CaLa4Sb5 [Immm] / r²SCAN+rVV10 / lightness (L*) 62 / color coordinate a* 3 / b* -6 / CIELAB chroma C* 7
Ca2NiGa3 [Cm] / r²SCAN (remark: metallic, and in good metals electrons carry most of the heat) / Pugh's ductility index (B/G) 1.81 / longitudinal wave velocity 4.61 km s⁻¹ / shear-wave speed cs 2.60 km s⁻¹ / Debye sound velocity vD 2.89 km s⁻¹ / characteristic Debye temperature Θ 318 K / κ_min 0.75 W m⁻¹ K⁻¹
MgIn4Sn [P-6m2] / r²SCAN / imaginary part of the dielectric constant due to interband transitions at 3 eV 3.8 / imaginary part of the dielectric constant due to interband transitions at 5 eV 0.95
Pd4Au5Ga [C2/m] / r²SCAN / E_f -0.23 eV per atom
Pd6CuIn5 [Immm] / r²SCAN / Pd 4d PDOS at EF (states/eV/Pd atom) 0.24 / Cu 3d PDOS at EF (states/eV/Cu atom) 0.14 / In 5s PDOS at EF (states/eV/In atom) 0.082 / In 5p PDOS at EF (states/eV/In atom) 0.36
MnAu8Zn2 [C2/m] / r²SCAN / Mn 3d PDOS at EF (states/eV/Mn atom) 0.21 / Au 5d PDOS at EF (states/eV/Au atom) 0.058 / Zn 3d PDOS at EF (states/eV/Zn atom) 0.005
La3Ir7Ge2 [R-3m] / r²SCAN / imaginary part of the dielectric constant due to interband transitions at 3 eV 15 / imaginary part of the dielectric constant due to interband transitions at 5 eV 8.9
BaLaCuO3 [Cmcm] / r²SCAN / effective hole mass along the crystallographic c axis 1.8 m_0 / mh* along a 6.7 m_0 / mh* along b 18 m_0